{"formula": "amorphous InZnO_x (In/Zn = 1/2)", "case": "hydroxyl's H at an O vacancy holding two H (charge +2)", "xc": "DFT-r2SCAN", "remark": "such values missed their lab check, which had only other elements; a learned potential made the glass", "avg. absolute ²H QCC (C_Q, 7 sites) [MHz]": 0.241, "²H nuclear quadrupole coupling constant C_Q (absolute value, minimum over 7 sites) [MHz]": 0.187, "unsigned quadrupolar coupling C_Q of the ²H nucleus, greatest value among 7 sites [MHz]": 0.296, "²H NQCC (C_Q) magnitude scatter (1σ, N = 7 sites) [MHz]": 0.043}
{"formula": "amorphous InGaZnO₄ generated with a cooling rate of 3 K/ps", "case": "H on metal at an O vacancy holding one H (charge -1; with two electrons trapped on metals)", "xc": "DFT-r2SCAN", "remark": "such values missed their lab check, which had only other elements; a learned potential made the glass; some sites may ionize in a larger cell; some sites include a lasting rearrangement of the glass; most sites are probably less stable than at charge +1", "size of the quadrupole coupling C_Q of ²H, mean over the 7 sites where it's bonded to 1 In and 1 Zn [MHz]": 0.051, "size of the quadrupole coupling C_Q of ²H, mean over the 3 sites where it's bonded to 1 In and 2 Zn [MHz]": 0.048, "²H quadrupole coupling constant magnitude C_Q averaged over the 3 sites where the ²H bonds to 2 Zn [MHz]": 0.058}
{"formula": "amorphous InZnO_x (In/Zn = 2/1)", "case": "H on metal at an O vacancy holding one H (charge +1)", "xc": "LAK on r2SCAN geometries", "remark": "such values missed their lab check, which had only other elements; a learned potential made the glass; some sites aren't minima in HSE06; some sites include a lasting rearrangement of the glass", "size of the quadrupole coupling C_Q of ²H, mean over the 5 sites where it's bonded to 1 In and 1 Zn [MHz]": 0.061}
{"formula": "amorphous In-Ga oxide (In:Ga = 1:1)", "case": "H on metal at an O vacancy holding one H (charge -1; with two electrons trapped on metals)", "xc": "HSE06 on r2SCAN geometries", "remark": "such values missed their lab check, which had only other elements; a learned potential made the glass; some sites may ionize in a larger cell; some sites aren't minima in HSE06; some sites include a lasting rearrangement of the glass; most sites are probably less stable than at charge +1", "avg. absolute ²H QCC (C_Q, 33 sites) [MHz]": 0.068, "²H nuclear quadrupole coupling constant C_Q (absolute value, minimum over 33 sites) [MHz]": 0.043, "unsigned quadrupolar coupling C_Q of the ²H nucleus, greatest value among 33 sites [MHz]": 0.096, "²H NQCC (C_Q) magnitude scatter (1σ, N = 33 sites) [MHz]": 0.016, "²H quadrupole coupling constant magnitude C_Q averaged over the 3 sites where the ²H bonds to 1 Ga [MHz]": 0.079, "²H quadrupole coupling constant magnitude C_Q averaged over the 6 sites where the ²H bonds to 1 In [MHz]": 0.052}